- monoclinic ordered RuSb$_{0.5}$As$_{1.5}$ (space group Pm, monoclinic): r2SCAN (remark: signs depend on the cell's orientation) piezoelectric constant e$_{31}$ 0.07 C/m², piezoelectric constant e$_{32}$ -0.10 C/m², piezoelectric constant e$_{33}$ -0.18 C/m², piezoelectric constant e$_{35}$ -0.01 C/m²
- triclinic Sb$_{2}$Se$_{5}$Sn (space group P1, triclinic): r²SCAN+rVV10 and r²SCAN (remark: signs depend on the cell's orientation) piezoelectric constant e$_{21}$ 0.03 C/m², piezoelectric constant e$_{22}$ 0.09 C/m², piezoelectric constant e$_{23}$ -0.09 C/m², piezoelectric constant e$_{24}$ 0.18 C/m², piezoelectric constant e$_{25}$ 0.11 C/m², piezoelectric constant e$_{26}$ -0.09 C/m²
- tetragonal ordered Na$_{0.25}$Li$_{0.75}$NH$_{2}$ (space group I-4, tetragonal): r2SCAN (remark: signs depend on the cell's orientation) piezoelectric constant e$_{14}$ -0.19 C/m², piezoelectric constant e$_{15}$ -0.12 C/m², piezoelectric constant e$_{31}$ -0.02 C/m², piezoelectric constant e$_{36}$ 0.03 C/m²
- MgV2O2F6 (space group P1): r²SCAN+U and HSE06 (remark: signs depend on the cell's orientation) piezoelectric constant e$_{11}$ -0.26 C/m², piezoelectric constant e$_{12}$ -0.18 C/m², piezoelectric constant e$_{13}$ -0.09 C/m², piezoelectric constant e$_{14}$ -0.16 C/m², piezoelectric constant e$_{15}$ 0.09 C/m², piezoelectric constant e$_{16}$ -0.05 C/m²
- cubic B$_{7}$BrCu$_{3}$O$_{13}$ boracite: r²SCAN and HSE06 (remark: signs depend on the cell's orientation) piezoelectric constant e$_{14}$ 0.54 C/m²
- monoclinic Cu$_{2}$S$_{3}$SeSiZn (space group Cm, monoclinic): r2SCAN (remark: signs depend on the cell's orientation) piezoelectric constant e$_{31}$ 0.08 C/m², piezoelectric constant e$_{32}$ -0.03 C/m², piezoelectric constant e$_{33}$ 0.07 C/m², piezoelectric constant e$_{35}$ 0.00 C/m²
- monoclinic ordered AgGaTe$_{1.5}$S$_{0.5}$ (space group C2, monoclinic): r²SCAN+rVV10 and r²SCAN (remark: signs depend on the cell's orientation) piezoelectric constant e$_{34}$ 0.06 C/m², piezoelectric constant e$_{36}$ 0.08 C/m²
- tetragonal AlCoGaO$_{4}$ (space group P4$_{1}$, tetragonal): r²SCAN+U and HSE06 (remark: signs depend on the cell's orientation) piezoelectric constant e$_{14}$ 0.03 C/m², piezoelectric constant e$_{15}$ -0.01 C/m², piezoelectric constant e$_{31}$ -0.03 C/m², piezoelectric constant e$_{33}$ 0.00 C/m²
- LiNbWO6 (space group P-421m): r2SCAN (remark: signs depend on the cell's orientation) piezoelectric constant e$_{14}$ -2.09 C/m², piezoelectric constant e$_{36}$ -0.16 C/m²
- rhombohedral BiInSe$_{3}$ (space group R3m, rhombohedral): r²SCAN+rVV10 and r²SCAN (remark: signs depend on the cell's orientation) piezoelectric constant e$_{15}$ -0.95 C/m², piezoelectric constant e$_{22}$ -1.91 C/m², piezoelectric constant e$_{31}$ -0.35 C/m², piezoelectric constant e$_{33}$ -0.31 C/m²
- Ba2ScAlS5 (space group Cmc21): r²SCAN+rVV10 and r²SCAN (remark: signs depend on the cell's orientation) piezoelectric constant e$_{15}$ 0.06 C/m², piezoelectric constant e$_{24}$ -0.01 C/m², piezoelectric constant e$_{31}$ -0.10 C/m², piezoelectric constant e$_{32}$ 0.30 C/m², piezoelectric constant e$_{33}$ -0.11 C/m²
- tetragonal Ag$_{2}$CdGeS$_{4}$ (space group I-42m, tetragonal): r2SCAN (remark: signs depend on the cell's orientation) piezoelectric constant e$_{14}$ -0.32 C/m², piezoelectric constant e$_{36}$ -0.25 C/m²
- monoclinic BSe$_{3}$Tl (space group Cc, monoclinic): r2SCAN (remark: signs depend on the cell's orientation) piezoelectric constant e$_{11}$ 0.57 C/m², piezoelectric constant e$_{12}$ -0.22 C/m², piezoelectric constant e$_{13}$ -0.31 C/m², piezoelectric constant e$_{15}$ 0.08 C/m², piezoelectric constant e$_{24}$ 0.01 C/m², piezoelectric constant e$_{26}$ -0.45 C/m²
- monoclinic Ge$_{2}$Na$_{2}$S$_{6}$Zn (space group Cc, monoclinic): r2SCAN (remark: signs depend on the cell's orientation) piezoelectric constant e$_{31}$ -0.06 C/m², piezoelectric constant e$_{32}$ -0.18 C/m², piezoelectric constant e$_{33}$ -0.06 C/m², piezoelectric constant e$_{35}$ 0.30 C/m²
- Cu2InAlSe2S2 (space group P1): r2SCAN (remark: signs depend on the cell's orientation) piezoelectric constant e$_{21}$ -0.06 C/m², piezoelectric constant e$_{22}$ -0.04 C/m², piezoelectric constant e$_{23}$ -0.01 C/m², piezoelectric constant e$_{24}$ 0.01 C/m², piezoelectric constant e$_{25}$ -0.15 C/m², piezoelectric constant e$_{26}$ 0.02 C/m²
- Er3CuGeS7 (space group P63, no. 173): r2SCAN (remark: signs depend on the cell's orientation) piezoelectric constant e$_{14}$ 0.09 C/m², piezoelectric constant e$_{15}$ 0.29 C/m², piezoelectric constant e$_{31}$ 0.25 C/m², piezoelectric constant e$_{33}$ -1.57 C/m²